Calculated properties

Formula, Space group, System, Method, Theoretical Eg [eV]
Ta₂MnO₆, C2/m, -, r²SCAN50, 7.50
ZnRh₅, P4/mmm, "(001) plane strained biaxially by +2.4%, remaining dimensions unchanged", HSE06, 0.00
PbCa₄Te₅, I4/mmm, +5.4% [100]/[001] shear strain, WC, 1.30
Al₂BN₂P, Imm2, in the unit cell of Ga₂BN₂P, r2SCAN, 1.43